hybrid DFT (HSE06) run on Nb4CrCuB4 in P4/m finished: elastic constant C33 = 479.8 GPa, elastic constant C44 = 235.8 GPa, Poisson's ratio (Hill average) = 0.212, longitudinal speed of sound in a polycrystal = 8.174 km/s, transverse speed of sound in a polycrystal = 4.944 km/s, elastic Debye temperature = 724.6 K
GFN1-xTB (tight binding) run on trigonal ordered Sn₀.₅₆₂₅Si₀.₄₃₇₅ in P3m1, (0001) plane strained biaxially by +1.5% finished: energy relative to the unstrained cell = 2.615 meV/atom, mean in-plane stress, positive in tension = 1.142 GPa
r²SCAN+D3(BJ) run on monoclinic ordered HgSe₀.₇₅S₀.₂₅ in Pm finished: volume = 26.8 Å³ per atom
DFT (r2SCAN) run on cubic K₂CaPbCl₆ in Fm3̄m finished: onset of strong absorption (10 per μm) = 5.011 eV, reflectance at 589 nm = 7.457 %, refractive index at 589 nm = 1.751, extinction coefficient at 589 nm = 0.000, refractive index at 193 nm = 1.951, extinction coefficient at 193 nm = 0.637
DFT (PBEsol) run on Zr2Hf2S7Se in Cm finished: volume = 22.7 Å³ per atom
hybrid DFT (HSE06) run on Ti3Ga3Al2 in Pmmm finished: bulk modulus = 119 GPa
vdW-DF3-opt1 run on trigonal Pt₃SSe₅ in P31m, +0.5% strain applied along the [112̄0] axis finished: energy relative to the unstrained cell = 0.127 meV/atom, uniaxial stress, positive in tension = 0.570 GPa
vdW-DF-cx run on hexagonal Ni₃AuSn₂ in P6₃/mmc (remark: doubtful: it includes the strain energy of another functional's geometry) finished: energy relative to the P6/mmm order with 67% unlike pairs = -66.19 meV/atom
DFT (PBEsol) run on monoclinic Cs₂HfF₄Br₂ in C2/m finished: theoretical smallest direct gap = 4.963 eV
MACE-MPA-0 (machine-learned potential) run on orthorhombic ZrPd₃Si₅ in Imm2 finished: formation energy = -0.34 eV per atom
MACE-MPA-0 (machine-learned potential) run on Pb3ZrTiRuO9 in Amm2 finished: volume = 13.7 Å³ per atom
DFT (r2SCAN) run on orthorhombic Cu₂CdSnSeTe₃ in Ama2 finished: density = 5.903 g/cm³, mean distance to the nearest neighbour = 2.562 Å, lattice constant a = 8.719 Å, lattice constant b = 8.698 Å, lattice constant c = 12.17 Å